ZrSiO4 [F-43m], (110) surface, 8.8 Å film | r2SCAN meta-GGA (remark: doubtful: it includes the strain energy of another functional's geometry) | surface energy: 1.5 J/m²
Zn2PBr [P3m1], Te substituting for P, 1 in 9 | r2SCAN meta-GGA (remark: doubtful) | calculated widest gap near the Fermi level: 0.332 eV
ordered W0.5Mo0.5 [Imma], (0 0 1) slab, thickness t = 9.0 Å | EAM (force field) | surface energy: 2.4 J/m²
BN [Fmm2], 2D form, 4 ML | rev-vdW-DF2 (remark: without LO-TO splitting) | top optical phonon: 1352 cm⁻¹
antiperovskite Na3OCl, Te substituting for Cl (Te_Cl), 1 of 8 replaced | HSE06 hybrid DFT | calculated widest gap near the Fermi level: 2.791 eV | calculated gap between filled and empty levels: 0.459 eV | net spin moment of the cell: 1 μB | largest spin moment on one atom: 0.278 μB
TaWS3Se [P3m1], Sb substituting for Se (Sb_Se), 1 of 4 replaced | PBE+D3(BJ) | lattice constant a: 3.261 Å | lattice constant c: 12.22 Å | mean distance from the doped site to its 3 nearest neighbours: 2.799 Å | change in volume per atom: 0.521 %
YPbPSe [P4/mmm], (1 1 0) slab, thickness t = 5.9 Å | DFT (PBE) | ionization potential: 3.5 eV
Ti5NbN6 [C2/m], (1 0 0) slab, thickness t = 9.0 Å | optB88-vdW | work function: 3.5 eV